Computed values

According to PBEsol ΔSCF on r²SCAN+rVV10 geometries, a C atom (in a molecule with no bond to the surface; bonded to H, 2 C and Ru; C-C 1.41 to 1.42 Å, C-Ru 2.22 Å; one of 6 alike) of intact adsorbed (benzene)(1,3-cyclohexadiene)ruthenium on hydroxylated α-cristobalite SiO2(101) (single silanols, 4.9 OH/nm²) (at a coverage of 0.61/nm²) (remark: not checked against measurements) has a core-level C 1s binding-energy shift (relative to C bonded to H, 2 C and Ru in gaseous Ru(C6H6)(chd), 1.41, 1.42 and 2.24 Å from its heavy neighbours) of 0.07 eV.